Simulation summary

According to DFT (PBEsol), CsSrCO3F in P-6m2 (+1.5% biaxial strain in the (11-20) plane) has a volume per atom of 18 Å³ per atom.

According to r²SCAN+SOC, Ca2Pd2Si in Immm has a volume per atom of 21 Å³ per atom.

At the HISS level, PdAuAgIn2 in P3m1 shows a volume per atom of 20 Å³ per atom.

At the DFT (r2SCAN) level, HgMn3Se3Te in P3m1 (remark: not the ground state) shows a volume per atom of 28 Å³ per atom.